Computed values

At the MACE-MPA-0+D3(BJ) (machine-learned potential) level, MgHfO3 (P4mm) shows a mean atomic volume of 13.9 Å3/atom.
At the PET-OMAD-S (machine-learned potential) level, Ti5MoIr6 (Pm) (biaxially strained by +1.5% in the (010) plane) shows a mean atomic volume of 14.9 Å3/atom.
According to PET-OMat-S (machine-learned potential), Al5Co2MnPtCu (Pm) has a softest optical mode frequency at q = 0 (negative if unstable) of 87.87 cm^-1.
At the PBEsol level, Pb2ZrTiO6 (Pmm2) (+0.5% biaxial strain in the (010) plane) shows a maximum first-shell bond length around lead of 2.905 angstrom and a strain along the (010) plane normal of -0.349 %.